Computed values

With rev-vdW-DF2, we obtain for subsurface interstitial F under the Mo/Si-terminated tetragonal MoSi2(110) surface (weakest-bound F at 9.3 atoms/nm² (5/cell), most stable site at 2.15–4.3 Å depth, others still adsorbed) (remark: this method missed its lab check on pure metals; metastable, as a structure with a displaced host atom lies lower; reference state: metastable, as a structure with a displaced host atom lies lower) an energy referenced to fluorine adsorbed on the surface of 4.55 eV. Calculations on subsurface interstitial F under the Rh(111) surface (the most weakly bound atom of an adsorbed layer of 5.3 F atoms/nm² (3 per cell), with the others left on the surface, most stable site 2.15 to 4.3 Å deep) with BEEF-vdW on rescaled rev-vdW-DF2 geometries (remark: the same calculation in rev-vdW-DF2 missed its lab check on pure metals; a host atom moved far off its site; metastable, as a structure with a displaced host atom lies lower) yield an energy referenced to fluorine adsorbed on the surface of 4.36 eV.